Calculated properties

Crystal; Case; Theory; Remark; Result
the aqueous cleavage of the Si-Si bond of Si(SiH3)(OH)2-SiH3 (a cluster model of silicon) by water; 3 further explicit waters, in pure water, direct path with no adduct; ωB97M-V/C-PCM//B3LYP-D4; this method missed its lab check; "largest free energy barrier at 25 °C measured from the reactants or any preceding minimum 93.7 kJ mol⁻¹; log10(k_Eyring/s⁻¹) per bond at 25 °C in pure water -3.6"
amorphous InGaZnO4 of low density (5.53 g/cm³); "In atom (bonded to 4 O; 2.66 Å from the defect) at interstitial H (charge +1; as a hydroxyl; nearest metals Ga at 2.4 Å, In at 2.7 Å, Ga at 2.8 Å, Zn at 2.9 Å and In at 3.5 Å)"; r²SCAN; "such values missed their lab check, which had only other elements; a learned potential made the glass"; "indium-115 quadrupolar coupling C_Q 242 MHz; electric field gradient asymmetry parameter 0.49"
Si(OEt)4 adsorbed on hydroxylated monoclinic HfO2(-111), with 2.3 terminal OH, 2.3 bridging OH and 2.3 H2O per nm²; molecular adsorption, coverage 0.76 nm⁻²; ωB97M-V//r²SCAN+rVV10; not checked against measurements; adsorption energy (negative if bound) -1.49 eV
initially bare RuAl(110), after adsorbing 8.0 O per nm²; reaction 1/2 O2(g) → O(surface), 1.00 nm² cell; r²SCAN+rVV10; "this method missed its lab check; a rebuilt layer, which a real surface needn't reach; r2SCAN+rVV10's magnetism here may be an artefact"; "average reaction energy from zero to this coverage -3.75 eV; mean energy of reaction for raising the coverage from 4.0 per nm² to this value -4.21 eV"
gas-phase ion-pair process e⁻ + MgCl(SH) → MgCl⁺ + SH⁻ + e⁻; -; PBE0-D3(BJ)//ωB97X-D3(BJ); not checked against measurements; thermodynamic threshold (T = 0 K) 9.05 eV
Ge3≡Ge• dangling bond near the GeO₂/Ge(001) interface; 0.9 Å into the Ge from interface 1, total charge 0, reaction: Ge• + H2 → Ge-H + H; RPBE; "one path at one site in one model; the end is hardly a minimum; not checked against measurements"; "reverse reaction barrier 0.02 eV; reaction energy ΔEr (EFS − EIS) 1.70 eV"
gas-phase dissociation MoO2Cl2(NMe3)⁺ (in loosely held pieces) → MoO2Cl2⁺ + NMe3; -; ωB97M-V//ωB97X-D3(BJ); not checked against measurements; dissociation energy at 0 K 4.32 eV
amorphous InGaO_x (In/Ga = 3/1); "In atom (bonded to 4 O; to 5 O without the defect; 3.57 Å from the defect) at an O vacancy holding one H (charge -1; as H on metal; the missing O was bonded to 3 In and 1 Ga; nearest metals In at 2.0 Å, Ga at 2.1 Å, In at 2.5 Å, In at 3.3 Å and In at 3.6 Å)"; HSE06 on r²SCAN geometries; "such values missed their lab check, which had only other elements; a learned potential made the glass; it may ionize in a larger cell; metals trap two of the electrons, and in HSE06 such forms are almost never as stable as charge +1; includes a lasting rearrangement of the glass"; indium-115 quadrupolar coupling C_Q -298 MHz
gas-phase reaction Nb(OtBu)5 → Nb(OH)(OtBu)4 + Me2C=CH2; -; r²SCAN-D4//ωB97M-V; not checked against measurements; enthalpy of activation at 298 K (one step) 185.0 kJ mol⁻¹
polar orthorhombic (Pca21) HfO2 with Ce on 12.5% of the cation sites, with the dopants filling adjacent cation planes in turn, normal to the polar phase's c axis; stress-free, Hf28Ce4O64 cell; r²SCAN+rVV10; -; "mean Bader charge on Ce atoms 2.41 e; mean Bader charge on Hf atoms 2.73 e; mean Bader charge on O atoms -1.35 e"
one Al atom on free-standing graphene with a single C vacancy under 2% biaxial tensile strain; at its landing site; r²SCAN+rVV10; this method missed its lab check; distance from the sheet's mid-plane 0.87 Å
gaseous NbF3⁻; doublet, anion of: niobium trifluoride; ωB97X-D3(BJ); a ground state's spin is unsure; zero-point energy EZP 0.128 eV
the product complex of the gas-phase reaction Al(CH3CH(CH3)O)(CH3)2 + SiF(OH)(OSiH3)2 → Al(OSiF(OSiH3)2)(CH3)2 + CH3CH(CH3)OH; "singlet; second reactant: a molecular model of a silanol beside a fluoride; surface modeled: silica"; PW6B95-D3(BJ)//ωB97X-D3(BJ); not checked against measurements; enthalpy relative to the separated reactants at 298 K -146.8 kJ mol⁻¹
surface reaction MoO₂Br₂(ads) + Zn(ads) → MoO₂Br(ads) + ZnBr(ads) on Mo(110) bearing 14.3 preadsorbed Zn per nm²; slab cell with a surface area of 1.12 nm²; rev-vdW-DF2; "the barrier may be too low, as DFT didn't follow the whole path; DFT didn't follow the whole path"; "stretched Mo-Br bond length in the TS geometry (bond breaking) 2.50 Å; Br-Zn separation at the saddle point for the nascent bond 3.47 Å; abs(ν_imag) at the TS, rigid slab 24 1/cm; Bader charge on the adsorbate in the transition state (net) -0.70 e; change in forward activation energy on including zero-point energy -0.01 eV"
hydrolytic cleavage of the gallium–nitrogen bond of the GaN model compound GaCl₂(H₂O)-NH₂ by H2O in an aqueous medium; pure-water hydrolysis, 3 explicit water molecules added; r²SCAN-D4/SMD//B3LYP-D4; "this method missed its lab check; includes the metal's uptake of water; the metal may hold too few waters"; "Gibbs free energy of the reactant complex relative to the separated reactants at 25 °C 11.7 kJ mol⁻¹; ΔGTS relative to the free reactants for Ga–N bond scission at 25 °C 45.2 kJ mol⁻¹; product-complex free energy at 25 °C, referenced to the free reactants -3.1 kJ mol⁻¹"
amorphous Ga2O3; "Ga atom (with a share of the trapped electrons; neighbours O at 1.83, 1.89 and 1.97 Å; nearest metal Ga at 2.45 Å; 1.73 Å from the defect) at an O vacancy (charge 0; the missing O was bonded to 3 Ga; nearest metals Ga at 1.3 Å, Ga at 1.7 Å, Ga at 3.0 Å, Ga at 3.2 Å and Ga at 3.3 Å)"; r²SCAN ΔSCF; "not checked against measurements; a learned potential made the glass; includes a lasting rearrangement of the glass"; Ga 2p XPS binding energy shift vs. the mean over Ga atoms in the defect-free film -0.25 eV